Calculations on an O vacancy plus N close to the interface between orthorhombic-phase Hf₀.₅Zr₀.₅O₂(100) and amorphous SiO₂ (within orthorhombic-phase Hf₀.₅Zr₀.₅O₂ at a distance of 0.3 Å from interface 1) with DFT-r2SCAN (remark: one site in one model; shallow levels aren't counted; the passivant doesn't stay bonded at the defect; includes a wider rearrangement of the stack; a more oxidized form may be more stable; its depth differs with its charge) yield a stable charge with the Fermi level at the VBM of orthorhombic Hf0.5Zr0.5O2 of 5 e.